Relaxed structures from a DFT study of these cases:
- bis(cyclopentadienyl)dimethylhafnium adsorbed on a full inhibitor layer of (dimethylamino)trimethylsilane (bound by SiMe3(NMe2) → SiC5H14N* + ½ H2; 1.9 per nm²) on bare Ru(0001)
- the reaction HfCp2Me2 → C12H15Hf* + H* (by C-H scission; HfCp2Me2 = bis(cyclopentadienyl)dimethylhafnium) at a full inhibitor layer of (dimethylamino)trimethylsilane (bound by SiMe3(NMe2) → SiC5H14N* + ½ H2; 1.9 per nm²) on bare Ru(0001)
- the reaction [C5H14NSi]* + HfCp2Me2 → Me* + [C5H14NSi]Hf(C5H5)2Me* (HfCp2Me2 = bis(cyclopentadienyl)dimethylhafnium) at a full inhibitor layer of (dimethylamino)trimethylsilane (bound by SiMe3(NMe2) → SiC5H14N* + ½ H2; 1.9 per nm²) on bare Ru(0001)
- bis(cyclopentadienyl)dimethylhafnium adsorbed on a full inhibitor layer of (dimethylamino)trimethylsilane (bound by SiMe3(NMe2) → SiC5H14N* + ½ H2; 1.9 per nm²), less one molecule per cell, on bare Ru(0001)
- the reaction HfCp2Me2 → C12H15Hf* + H* (by C-H scission; HfCp2Me2 = bis(cyclopentadienyl)dimethylhafnium) at a full inhibitor layer of (dimethylamino)trimethylsilane (bound by SiMe3(NMe2) → SiC5H14N* + ½ H2; 1.9 per nm²), less one molecule per cell, on bare Ru(0001)
- the reaction [C5H14NSi]* + HfCp2Me2 → Me* + [C5H14NSi]Hf(C5H5)2Me* (HfCp2Me2 = bis(cyclopentadienyl)dimethylhafnium) at a full inhibitor layer of (dimethylamino)trimethylsilane (bound by SiMe3(NMe2) → SiC5H14N* + ½ H2; 1.9 per nm²), less one molecule per cell, on bare Ru(0001)

They can include metastable forms and reference structures, such as a clean host or a free molecule. Learned potentials proposed many of the starting structures, and made any amorphous part.

A slab (C22H44HfN2Ru100Si2), relaxed in r2SCAN+rVV10 with the first 50 atoms held:
171
Lattice="13.485 0 0 -6.7425 11.6784 0 0 0 27.5" pbc="T T F"
Ru 0 1.557 6
Ru 2.697 1.557 6
Ru 5.394 1.557 6
Ru 8.091 1.557 6
Ru 10.788 1.557 6
Ru -1.349 3.893 6
Ru 1.348 3.893 6
Ru 4.045 3.893 6
Ru 6.742 3.893 6
Ru 9.439 3.893 6
Ru -2.697 6.229 6
Ru 0 6.229 6
Ru 2.697 6.229 6
Ru 5.394 6.229 6
Ru 8.091 6.229 6
Ru -4.046 8.564 6
Ru -1.349 8.564 6
Ru 1.348 8.564 6
Ru 4.045 8.564 6
Ru 6.742 8.564 6
Ru -5.394 10.9 6
Ru -2.697 10.9 6
Ru 0 10.9 6
Ru 2.697 10.9 6
Ru 5.394 10.9 6
Ru 1.348 0.779 8.126
Ru 4.045 0.779 8.126
Ru 6.742 0.779 8.126
Ru 9.439 0.779 8.126
Ru 12.136 0.779 8.126
Ru 0 3.114 8.126
Ru 2.697 3.114 8.126
Ru 5.394 3.114 8.126
Ru 8.091 3.114 8.126
Ru 10.788 3.114 8.126
Ru -1.349 5.45 8.126
Ru 1.348 5.45 8.126
Ru 4.045 5.45 8.126
Ru 6.742 5.45 8.126
Ru 9.439 5.45 8.126
Ru -2.697 7.786 8.126
Ru 0 7.786 8.126
Ru 2.697 7.786 8.126
Ru 5.394 7.786 8.126
Ru 8.091 7.786 8.126
Ru -4.046 10.121 8.126
Ru -1.349 10.121 8.126
Ru 1.348 10.121 8.126
Ru 4.045 10.121 8.126
Ru 6.742 10.121 8.126
Ru 2.694 1.561 10.237
Ru 5.394 1.566 10.247
Ru 8.097 1.552 10.242
Ru 10.778 1.559 10.25
Ru -1.336 3.888 10.25
Ru 6.733 3.892 10.229
Ru -0.006 6.227 10.248
Ru 5.396 6.227 10.234
Ru -1.347 8.56 10.228
Ru 4.042 8.57 10.244
Ru -5.382 10.913 10.25
Ru 0.007 10.886 10.249
Ru 5.387 10.893 10.245
Ru 0.008 1.57 10.251
Ru 1.346 3.885 10.269
Ru 4.043 3.891 10.261
Ru 9.441 3.902 10.264
Ru -2.696 6.225 10.253
Ru 2.694 6.225 10.261
Ru 8.083 6.224 10.25
Ru -4.049 8.568 10.254
Ru 1.341 8.572 10.257
Ru 6.744 8.554 10.269
Ru -2.698 10.889 10.258
Ru 2.688 10.896 10.252
Ru 12.122 0.748 12.289
Ru 1.299 0.767 12.341
Ru 4.041 0.77 12.3
Ru 6.719 0.796 12.298
Ru 9.441 0.806 12.292
Ru 2.718 3.102 12.319
Ru 5.4 3.145 12.296
Ru 8.099 3.074 12.277
Ru 10.769 3.099 12.286
Ru -1.339 5.478 12.286
Ru 1.334 5.479 12.31
Ru 4.068 5.455 12.325
Ru 9.453 5.458 12.332
Ru -2.666 7.809 12.29
Ru -0.019 7.763 12.288
Ru 2.707 7.777 12.29
Ru 5.336 7.808 12.284
Ru 8.099 7.793 12.345
Ru -4.036 10.099 12.298
Ru 4.048 10.089 12.283
Ru 6.753 10.133 12.309
Ru -1.356 10.167 12.338
Ru -0.005 3.142 12.418
Ru 6.724 5.42 12.375
Ru 1.376 10.094 12.407
H 2.717 4.668 13.348
C 0.036 0.209 14.03
C 7.843 6.069 13.983
C -1.158 11.505 14.044
H 12.38 0.416 14.145
H 6.36 0.677 14.18
H 4.673 0.281 14.488
H 6.858 10.858 14.458
H 9.196 4.34 14.58
C 8.976 5.397 14.649
H 6.925 8.054 14.625
C 7.77 7.377 14.667
N 1.343 10.084 14.729
H 11.349 2.457 14.764
N -0.092 3.067 14.774
H -1.858 4.212 14.792
H -1.038 7.924 14.846
H 3.239 11 14.848
H 8.624 0.459 14.88
H 2.97 2.062 14.931
H 1.298 7.964 14.914
H 2.914 8.684 14.924
H 7.711 2.726 14.964
H 0.291 5.127 15.029
H 4.369 5.597 15.09
C -1.503 3.251 15.18
H 1.721 4.103 15.176
C 2.226 11.161 15.233
Si 0.57 1.46 15.311
H 5.117 3.162 15.34
H 4.918 7.258 15.262
C 1.883 8.814 15.269
Si -0.38 10.327 15.275
C 0.663 4.17 15.413
C -1.221 8.696 15.6
H -2.302 8.87 15.595
C 2.384 1.577 15.717
C 9.488 6.241 15.68
C 4.939 6.272 15.742
C 8.767 7.429 15.685
H 2.767 0.556 15.822
C 7.266 3.072 15.89
C 5.887 3.286 16.092
Hf 7.013 5.541 16.192
H -1.605 3.253 16.275
H 2.259 11.166 16.331
H -3.191 5.987 16.356
H -4.584 8.246 16.379
H 1.887 8.823 16.369
H 0.527 4.149 16.504
H -0.939 8.311 16.586
H 2.545 2.097 16.666
H 4.385 6.353 16.688
H 12.139 0.807 16.803
H 6.779 0.536 16.893
C -0.279 1.005 16.926
C -0.348 11.194 16.942
C 7.944 3.406 17.09
H 0.179 0.09 17.314
H 9.012 3.354 17.252
H -1.377 11.252 17.312
C 5.707 3.75 17.415
H -0.161 1.774 17.695
H 0.23 10.638 17.687
H 6.889 7.853 17.772
H 4.768 4.041 17.861
C 6.975 3.815 18.035
C 7.053 6.805 18.05
H 7.99 6.767 18.618
H 6.245 6.521 18.731
H 7.172 4.148 19.041

A slab (C10H28N2Ru100Si2), relaxed in r2SCAN+rVV10 with the first 50 atoms held:
142
Lattice="13.485 0 0 -6.7425 11.6784 0 0 0 25" pbc="T T F"
Ru 0 1.557 6
Ru 2.697 1.557 6
Ru 5.394 1.557 6
Ru 8.091 1.557 6
Ru 10.788 1.557 6
Ru -1.349 3.893 6
Ru 1.348 3.893 6
Ru 4.045 3.893 6
Ru 6.742 3.893 6
Ru 9.439 3.893 6
Ru -2.697 6.229 6
Ru 0 6.229 6
Ru 2.697 6.229 6
Ru 5.394 6.229 6
Ru 8.091 6.229 6
Ru -4.046 8.564 6
Ru -1.349 8.564 6
Ru 1.348 8.564 6
Ru 4.045 8.564 6
Ru 6.742 8.564 6
Ru -5.394 10.9 6
Ru -2.697 10.9 6
Ru 0 10.9 6
Ru 2.697 10.9 6
Ru 5.394 10.9 6
Ru 1.348 0.779 8.126
Ru 4.045 0.779 8.126
Ru 6.742 0.779 8.126
Ru 9.439 0.779 8.126
Ru 12.136 0.779 8.126
Ru 0 3.114 8.126
Ru 2.697 3.114 8.126
Ru 5.394 3.114 8.126
Ru 8.091 3.114 8.126
Ru 10.788 3.114 8.126
Ru -1.349 5.45 8.126
Ru 1.348 5.45 8.126
Ru 4.045 5.45 8.126
Ru 6.742 5.45 8.126
Ru 9.439 5.45 8.126
Ru -2.697 7.786 8.126
Ru 0 7.786 8.126
Ru 2.697 7.786 8.126
Ru 5.394 7.786 8.126
Ru 8.091 7.786 8.126
Ru -4.046 10.121 8.126
Ru -1.349 10.121 8.126
Ru 1.348 10.121 8.126
Ru 4.045 10.121 8.126
Ru 6.742 10.121 8.126
Ru 2.695 1.565 10.24
Ru 5.395 1.568 10.245
Ru 8.095 1.559 10.245
Ru 6.74 3.893 10.247
Ru -0.002 6.226 10.249
Ru -1.346 8.559 10.225
Ru 4.046 8.566 10.248
Ru -2.698 10.888 10.249
Ru 0.008 10.889 10.249
Ru 5.385 10.891 10.245
Ru 0.006 1.569 10.252
Ru 10.776 1.561 10.253
Ru -1.341 3.888 10.259
Ru 1.347 3.887 10.264
Ru 4.045 3.894 10.256
Ru 9.437 3.898 10.26
Ru -2.7 6.226 10.252
Ru 2.696 6.228 10.257
Ru 5.394 6.23 10.251
Ru 8.092 6.23 10.252
Ru -4.05 8.565 10.251
Ru 1.341 8.571 10.26
Ru 6.741 8.557 10.259
Ru -5.385 10.909 10.256
Ru 2.688 10.895 10.258
Ru 12.126 0.747 12.293
Ru 1.299 0.761 12.336
Ru 4.041 0.767 12.3
Ru 6.72 0.798 12.299
Ru 9.441 0.802 12.295
Ru 2.722 3.12 12.296
Ru 8.098 3.127 12.303
Ru 10.749 3.125 12.298
Ru 5.382 3.154 12.3
Ru 4.047 5.448 12.306
Ru 6.743 5.443 12.306
Ru -1.361 5.481 12.29
Ru 1.356 5.47 12.294
Ru 9.439 5.458 12.303
Ru -2.704 7.786 12.298
Ru -0.019 7.761 12.29
Ru 2.711 7.767 12.295
Ru 5.388 7.777 12.307
Ru 8.099 7.781 12.305
Ru -4.044 10.081 12.301
Ru 4.043 10.093 12.288
Ru 6.76 10.111 12.318
Ru -1.354 10.166 12.331
Ru 0.008 3.146 12.407
Ru 1.374 10.095 12.412
C 0.053 0.228 14.036
C -1.178 11.514 14.027
H 12.399 0.445 14.155
H 6.337 0.691 14.171
H 4.647 0.286 14.465
H 6.876 10.884 14.474
N -0.02 3.108 14.724
N 1.322 10.101 14.728
H 11.41 2.546 14.823
H -1.77 4.292 14.805
H -1.068 7.936 14.839
H 3.211 11.032 14.843
H 8.59 0.484 14.87
H 3.044 2.067 14.924
H 0.399 5.165 14.931
H 1.286 7.985 14.931
H 2.899 8.712 14.946
H 1.834 4.128 14.959
C -1.409 3.333 15.193
C 2.196 11.189 15.226
Si 0.617 1.496 15.288
C 0.798 4.208 15.288
C 1.864 8.839 15.284
Si -0.408 10.335 15.262
C -1.244 8.704 15.598
H -2.326 8.871 15.615
C 2.433 1.589 15.694
H 2.793 0.56 15.804
H -1.459 3.358 16.289
H 2.231 11.197 16.323
H 0.758 4.203 16.388
H 1.857 8.86 16.384
H 2.589 2.103 16.646
H -0.943 8.316 16.576
H 12.193 0.9 16.814
H 6.737 0.564 16.854
C -0.221 1.082 16.919
C -0.383 11.22 16.92
H 0.231 0.165 17.309
H -1.411 11.274 17.29
H -0.079 1.859 17.675
H 0.202 10.685 17.673

A slab (C10H28N2Ru100Si2), relaxed in r2SCAN+rVV10 with the first 50 atoms held:
142
Lattice="13.485 0 0 -6.7425 11.6784 0 0 0 25" pbc="T T F"
Ru 0 1.557 6
Ru 2.697 1.557 6
Ru 5.394 1.557 6
Ru 8.091 1.557 6
Ru 10.788 1.557 6
Ru -1.349 3.893 6
Ru 1.348 3.893 6
Ru 4.045 3.893 6
Ru 6.742 3.893 6
Ru 9.439 3.893 6
Ru -2.697 6.229 6
Ru 0 6.229 6
Ru 2.697 6.229 6
Ru 5.394 6.229 6
Ru 8.091 6.229 6
Ru -4.046 8.564 6
Ru -1.349 8.564 6
Ru 1.348 8.564 6
Ru 4.045 8.564 6
Ru 6.742 8.564 6
Ru -5.394 10.9 6
Ru -2.697 10.9 6
Ru 0 10.9 6
Ru 2.697 10.9 6
Ru 5.394 10.9 6
Ru 1.348 0.779 8.126
Ru 4.045 0.779 8.126
Ru 6.742 0.779 8.126
Ru 9.439 0.779 8.126
Ru 12.136 0.779 8.126
Ru 0 3.114 8.126
Ru 2.697 3.114 8.126
Ru 5.394 3.114 8.126
Ru 8.091 3.114 8.126
Ru 10.788 3.114 8.126
Ru -1.349 5.45 8.126
Ru 1.348 5.45 8.126
Ru 4.045 5.45 8.126
Ru 6.742 5.45 8.126
Ru 9.439 5.45 8.126
Ru -2.697 7.786 8.126
Ru 0 7.786 8.126
Ru 2.697 7.786 8.126
Ru 5.394 7.786 8.126
Ru 8.091 7.786 8.126
Ru -4.046 10.121 8.126
Ru -1.349 10.121 8.126
Ru 1.348 10.121 8.126
Ru 4.045 10.121 8.126
Ru 6.742 10.121 8.126
Ru 2.703 1.56 10.237
Ru -2.7 6.225 10.248
Ru -0.001 6.228 10.246
Ru -1.344 8.569 10.238
Ru -2.684 10.89 10.222
Ru 2.699 10.901 10.25
Ru 0.007 1.572 10.253
Ru 5.396 1.559 10.265
Ru 8.092 1.557 10.252
Ru 10.776 1.558 10.256
Ru -1.344 3.891 10.253
Ru 1.346 3.885 10.265
Ru 4.044 3.895 10.256
Ru 6.738 3.893 10.252
Ru 9.434 3.894 10.257
Ru 2.695 6.23 10.258
Ru 5.39 6.231 10.254
Ru 8.089 6.23 10.255
Ru -4.054 8.562 10.255
Ru 1.348 8.562 10.251
Ru 4.043 8.564 10.252
Ru 6.739 8.559 10.26
Ru -5.388 10.908 10.258
Ru -0.002 10.895 10.252
Ru 5.387 10.89 10.251
Ru 12.136 0.746 12.304
Ru 1.28 0.78 12.326
Ru 4.05 0.762 12.317
Ru 6.763 0.814 12.31
Ru 9.441 0.784 12.296
Ru 2.721 3.117 12.3
Ru 5.384 3.13 12.301
Ru 8.087 3.121 12.305
Ru 10.748 3.121 12.292
Ru 4.045 5.449 12.307
Ru 6.745 5.444 12.305
Ru -1.36 5.488 12.28
Ru 1.359 5.469 12.296
Ru 9.431 5.459 12.302
Ru -2.703 7.742 12.291
Ru -0.005 7.781 12.293
Ru 2.702 7.777 12.304
Ru 5.383 7.778 12.311
Ru 8.085 7.769 12.306
Ru -4.028 10.106 12.325
Ru 1.36 10.107 12.319
Ru 4.027 10.102 12.298
Ru 6.751 10.098 12.305
Ru -0.018 3.159 12.404
Ru -1.362 10.113 12.357
C -2.572 10.773 14.012
C 0.11 0.343 14.09
H 4.075 0.215 14.232
H 12.452 0.489 14.194
H -3.631 10.355 14.221
H 1.342 10.347 14.364
H 6.865 0.862 14.5
H 6.985 11.016 14.54
N -0.193 3.205 14.696
H -2.093 4.138 14.706
H 11.332 2.362 14.763
H 2.939 2.582 14.781
H 1.485 4.491 14.934
H -0.09 5.301 14.913
H -0.889 7.871 14.974
C -1.612 3.243 15.122
Si 0.619 1.692 15.285
C 0.448 4.414 15.263
H -2.579 7.854 15.443
C 1.066 10.185 15.452
C 6.705 0.608 15.587
C 2.415 2.066 15.594
H 0.997 9.11 15.607
Si -1.718 10.147 15.598
C -1.605 8.294 15.683
H 2.938 1.123 15.762
N -0.14 10.868 15.792
H 5.803 1.136 15.902
H 1.925 10.586 16.002
H 7.571 1.03 16.107
H -1.695 3.286 16.215
H 0.413 4.399 16.363
H 2.514 2.664 16.504
H -1.334 7.98 16.696
H 12.359 0.936 16.927
H -3.805 10.502 16.921
C -0.084 1.255 16.971
C -2.742 10.715 17.065
H 4.105 0.104 17.267
H 0.496 0.422 17.38
H -0.006 2.079 17.686
H -2.413 10.182 17.96

A slab (C22H44HfN2Ru100Si2), relaxed in r2SCAN+rVV10 with the first 50 atoms held:
171
Lattice="13.485 0 0 -6.7425 11.6784 0 0 0 27.5" pbc="T T F"
Ru 0 1.557 6
Ru 2.697 1.557 6
Ru 5.394 1.557 6
Ru 8.091 1.557 6
Ru 10.788 1.557 6
Ru -1.349 3.893 6
Ru 1.348 3.893 6
Ru 4.045 3.893 6
Ru 6.742 3.893 6
Ru 9.439 3.893 6
Ru -2.697 6.229 6
Ru 0 6.229 6
Ru 2.697 6.229 6
Ru 5.394 6.229 6
Ru 8.091 6.229 6
Ru -4.046 8.564 6
Ru -1.349 8.564 6
Ru 1.348 8.564 6
Ru 4.045 8.564 6
Ru 6.742 8.564 6
Ru -5.394 10.9 6
Ru -2.697 10.9 6
Ru 0 10.9 6
Ru 2.697 10.9 6
Ru 5.394 10.9 6
Ru 1.348 0.779 8.126
Ru 4.045 0.779 8.126
Ru 6.742 0.779 8.126
Ru 9.439 0.779 8.126
Ru 12.136 0.779 8.126
Ru 0 3.114 8.126
Ru 2.697 3.114 8.126
Ru 5.394 3.114 8.126
Ru 8.091 3.114 8.126
Ru 10.788 3.114 8.126
Ru -1.349 5.45 8.126
Ru 1.348 5.45 8.126
Ru 4.045 5.45 8.126
Ru 6.742 5.45 8.126
Ru 9.439 5.45 8.126
Ru -2.697 7.786 8.126
Ru 0 7.786 8.126
Ru 2.697 7.786 8.126
Ru 5.394 7.786 8.126
Ru 8.091 7.786 8.126
Ru -4.046 10.121 8.126
Ru -1.349 10.121 8.126
Ru 1.348 10.121 8.126
Ru 4.045 10.121 8.126
Ru 6.742 10.121 8.126
Ru 2.706 1.56 10.238
Ru -2.7 6.223 10.25
Ru -0.002 6.228 10.244
Ru -1.345 8.568 10.241
Ru 1.348 8.562 10.236
Ru 4.043 8.571 10.249
Ru -2.681 10.891 10.223
Ru -0.007 10.894 10.248
Ru 2.698 10.901 10.244
Ru 5.381 10.894 10.244
Ru 0.01 1.573 10.256
Ru 5.394 1.56 10.254
Ru 8.091 1.558 10.253
Ru 10.779 1.558 10.25
Ru -1.343 3.892 10.253
Ru 1.347 3.886 10.265
Ru 4.045 3.896 10.254
Ru 6.738 3.893 10.254
Ru 9.437 3.894 10.257
Ru 2.695 6.228 10.263
Ru 5.394 6.226 10.262
Ru 8.091 6.228 10.255
Ru -4.051 8.56 10.253
Ru 6.741 8.558 10.252
Ru -5.383 10.906 10.265
Ru 1.29 0.782 12.328
Ru 4.058 0.767 12.317
Ru 6.767 0.812 12.293
Ru 9.416 0.791 12.295
Ru 12.149 0.769 12.292
Ru 2.723 3.12 12.302
Ru 5.391 3.119 12.306
Ru 8.086 3.1 12.313
Ru 10.75 3.119 12.295
Ru 4.041 5.446 12.309
Ru 6.751 5.443 12.31
Ru -1.357 5.487 12.283
Ru 1.358 5.475 12.298
Ru 9.431 5.456 12.305
Ru -2.699 7.739 12.293
Ru 5.393 7.748 12.3
Ru 0 7.777 12.292
Ru 2.689 7.758 12.296
Ru 8.086 7.767 12.306
Ru -4.027 10.104 12.321
Ru 1.333 10.12 12.292
Ru 6.771 10.101 12.285
Ru -0.02 3.159 12.407
Ru -1.36 10.118 12.37
Ru 4.051 10.09 12.35
C -2.571 10.764 14.049
C 0.156 0.369 14.113
H 12.502 0.517 14.193
H -3.657 10.365 14.19
H 4.058 0.2 14.257
H 1.036 10.844 14.422
C 4.226 9.847 14.472
H 7.032 11.041 14.553
N -0.2 3.204 14.719
H -2.125 4.077 14.719
H 11.352 2.304 14.771
H 2.959 2.652 14.769
H 0.57 9.141 14.754
H 3.464 9.153 14.834
H 5.201 9.455 14.788
H -0.169 5.296 14.901
H -1.605 7.653 14.919
H 4.074 10.828 14.937
H 1.432 4.548 14.956
H 5.959 0.733 15.096
C -1.62 3.198 15.14
C 0.796 10.102 15.218
Si 0.658 1.72 15.296
C 0.395 4.436 15.278
H -3.255 8.037 15.333
C 2.445 2.156 15.601
C -2.215 8.186 15.654
Si -1.982 10.026 15.674
H 1.788 10.003 15.738
H 3.005 1.244 15.818
C 6.412 0.407 16.041
H 0.114 7.322 15.983
H 2.765 7.589 16.02
H 7.411 0.831 16.061
N -0.272 10.586 16.106
H -1.709 3.236 16.234
H 9.535 0.414 16.363
H 0.347 4.438 16.378
H 2.515 2.807 16.48
H -2.107 7.732 16.641
H -4.113 10.694 16.637
H 5.837 0.793 16.88
C 0.71 7.44 16.872
C 2.122 7.579 16.889
H 12.43 0.927 16.964
C -0.022 1.281 17.001
C -3.099 10.652 17.049
H 4.247 10.089 17.337
C 9.454 0.014 17.366
H 0.586 0.474 17.424
H -2.864 11.644 17.434
H 0.026 2.119 17.703
Hf 1.173 9.732 17.8
H -3.124 9.964 17.894
C 3.486 10.628 17.882
C 0.253 7.434 18.203
C 2.531 7.648 18.234
H 7.83 1.228 18.289
C 8.564 0.443 18.374
H -0.77 7.339 18.53
H 3.55 7.746 18.571
H -1.423 9.508 18.949
C 1.377 7.592 19.052
C -0.548 10.102 19.212
C 3.092 10.428 19.231
H -0.852 11.154 19.213
C 2.062 11.342 19.528
H 3.506 9.704 19.914
H 1.355 7.638 20.131
H -0.291 9.841 20.244
H 1.541 11.43 20.468

A slab (C22H44HfN2Ru100Si2), relaxed in r2SCAN+rVV10 with the first 50 atoms held:
171
Lattice="13.485 0 0 -6.7425 11.6784 0 0 0 27.5" pbc="T T F"
Ru 0 1.557 6
Ru 2.697 1.557 6
Ru 5.394 1.557 6
Ru 8.091 1.557 6
Ru 10.788 1.557 6
Ru -1.349 3.893 6
Ru 1.348 3.893 6
Ru 4.045 3.893 6
Ru 6.742 3.893 6
Ru 9.439 3.893 6
Ru -2.697 6.229 6
Ru 0 6.229 6
Ru 2.697 6.229 6
Ru 5.394 6.229 6
Ru 8.091 6.229 6
Ru -4.046 8.564 6
Ru -1.349 8.564 6
Ru 1.348 8.564 6
Ru 4.045 8.564 6
Ru 6.742 8.564 6
Ru -5.394 10.9 6
Ru -2.697 10.9 6
Ru 0 10.9 6
Ru 2.697 10.9 6
Ru 5.394 10.9 6
Ru 1.348 0.779 8.126
Ru 4.045 0.779 8.126
Ru 6.742 0.779 8.126
Ru 9.439 0.779 8.126
Ru 12.136 0.779 8.126
Ru 0 3.114 8.126
Ru 2.697 3.114 8.126
Ru 5.394 3.114 8.126
Ru 8.091 3.114 8.126
Ru 10.788 3.114 8.126
Ru -1.349 5.45 8.126
Ru 1.348 5.45 8.126
Ru 4.045 5.45 8.126
Ru 6.742 5.45 8.126
Ru 9.439 5.45 8.126
Ru -2.697 7.786 8.126
Ru 0 7.786 8.126
Ru 2.697 7.786 8.126
Ru 5.394 7.786 8.126
Ru 8.091 7.786 8.126
Ru -4.046 10.121 8.126
Ru -1.349 10.121 8.126
Ru 1.348 10.121 8.126
Ru 4.045 10.121 8.126
Ru 6.742 10.121 8.126
Ru 2.703 1.559 10.239
Ru 10.779 1.561 10.247
Ru -2.7 6.222 10.249
Ru -0.003 6.227 10.237
Ru 8.092 6.229 10.25
Ru -1.344 8.567 10.24
Ru 1.349 8.557 10.242
Ru 4.046 8.561 10.227
Ru -2.683 10.89 10.225
Ru -0.005 10.895 10.241
Ru 0.007 1.571 10.258
Ru 5.395 1.559 10.254
Ru 8.093 1.557 10.251
Ru -1.345 3.89 10.254
Ru 1.345 3.884 10.268
Ru 4.043 3.895 10.252
Ru 6.741 3.894 10.255
Ru 9.438 3.893 10.256
Ru 2.695 6.229 10.256
Ru 5.394 6.23 10.254
Ru -4.053 8.562 10.258
Ru 6.742 8.556 10.264
Ru -5.385 10.907 10.263
Ru 2.701 10.904 10.252
Ru 5.384 10.892 10.252
Ru 1.284 0.781 12.332
Ru 4.056 0.764 12.31
Ru 6.773 0.808 12.293
Ru 9.432 0.785 12.299
Ru 12.136 0.757 12.303
Ru 2.721 3.122 12.3
Ru 5.392 3.127 12.301
Ru 8.082 3.106 12.308
Ru 10.751 3.12 12.294
Ru 4.045 5.406 12.3
Ru 6.752 5.443 12.303
Ru -1.356 5.483 12.282
Ru 1.356 5.471 12.291
Ru 9.433 5.455 12.305
Ru -2.7 7.744 12.289
Ru -0.001 7.767 12.285
Ru 2.697 7.774 12.347
Ru 5.39 7.772 12.349
Ru 8.09 7.765 12.306
Ru -4.024 10.104 12.328
Ru 1.323 10.137 12.287
Ru 4.026 10.104 12.332
Ru 6.779 10.11 12.298
Ru -0.017 3.159 12.405
Ru -1.362 10.12 12.363
C 4.044 8.539 14.017
C 0.117 0.344 14.106
C -2.538 10.76 14.075
H 12.461 0.502 14.203
H -3.605 10.341 14.235
H 4.088 0.194 14.269
H 4.045 9.605 14.372
H 1.371 10.697 14.436
H 3.153 8.037 14.464
H 4.945 8.048 14.457
H 6.991 11.012 14.546
H 6.2 0.639 14.619
H 0.507 9.131 14.648
N -0.166 3.204 14.729
H 11.359 2.371 14.805
H 2.969 2.586 14.795
H -2.061 4.141 14.752
H 1.52 4.48 14.947
H -0.05 5.294 14.942
H -1.137 7.722 15.019
H -2.853 7.961 15.105
C -1.58 3.247 15.167
C 0.896 10.013 15.168
Si 0.648 1.688 15.29
C 0.487 4.405 15.292
H 9.687 0.302 15.414
C 2.45 2.055 15.601
C -1.912 8.199 15.624
C 6.545 0.491 15.654
H 7.513 0.974 15.735
H 2.974 1.11 15.746
Si -1.833 10.056 15.668
H 1.755 9.608 15.768
N -0.121 10.709 15.98
H 5.843 0.976 16.331
H -1.653 3.286 16.263
H 0.464 4.388 16.393
C 9.812 0.123 16.478
H 2.549 2.636 16.524
H 4.257 9.911 16.507
H 0.599 7.511 16.609
H -1.958 7.723 16.605
H -3.922 10.481 16.853
H 12.407 0.991 16.989
C -0.023 1.268 17.001
C -2.872 10.639 17.119
C 3.76 10.702 17.052
H 3.991 0.018 17.359
H 0.537 0.414 17.395
H 8.767 1.843 17.421
C 9.344 0.937 17.526
C 0.826 7.935 17.577
H 0.106 2.092 17.711
H 3.036 7.707 17.696
Hf 1.384 10.385 17.748
H -2.68 10.07 18.03
C 2.114 8.043 18.149
H -1.166 8.579 18.337
H 6.674 1.028 18.503
C -0.103 8.493 18.484
C 3.756 10.875 18.455
C 9.758 0.358 18.754
C 6.756 0.033 18.952
H -0.993 11.295 19.028
H 4.24 10.229 19.168
C 1.971 8.642 19.427
C 0.604 8.924 19.629
H 9.555 0.752 19.737
H 7.117 0.185 19.974
H 2.762 8.831 20.134
H 0.173 9.392 20.498
